Within DFT-PBEsol, the band of the O-H stretch of OH bonded to Hf and Si (one mode per cell) at the reacting site before the step Hf-O-H* + ZnEt2 → Hf-O-ZnEt* + C2H6 (earlier: HfCl4 binds at O-H and loses Cl as HCl, then H2O replaces the grafted group's Cl with OH, releasing HCl (three times)) on hydroxylated α-cristobalite SiO2(101) (single silanols, 4.9 OH/nm²) (1.6 nm² cell) (remark: such values missed their lab check in r2SCAN+rVV10) is found to have a vibrational frequency in the harmonic approximation of 3541 cm-1.